Rh contact to ZnS (110); r²SCAN; specific interfacial energy: 1.31 J/m^2
Mg3Sb2 (0001) covered by PrMg (100); r2SCAN+rVV10 (remark: this method failed a lab check: work of separation); ideal work of separation: 1.53 J/m^2
InSe (0001) [P63/mmc]/Ge (111) interface; r2SCAN+rVV10 with HSE06 band edges; valence band offset Ev(InSe) − Ev(Ge): -0.868 eV; conduction band offset Ec(InSe) − Ec(Ge): -0.417 eV
CdCl2 (0001) covered by YSF (0001); r2SCAN+rVV10; ideal work of separation: 0.301 J/m^2; shortest interfacial contact distance: 3.05 angstrom; interface dipole: 0.643 eV